Computed values

adsorbed Sc(CH3C(CH2)CH3)Br2 on the aluminum/scandium-terminated (111) surface of Al3Sc
functional: rev-vdW-DF2
smallest bond length between Sc of the adsorbate and Al of the surface: 2.77 Å
smallest bond length between Br of the adsorbate and Sc of the surface: 2.80 Å
largest Sc-Br bond length inside the adsorbate: 2.62 Å
scandium–carbon bond length in the adsorbate: 2.46 Å
largest C-C bond length inside the adsorbate: 1.50 Å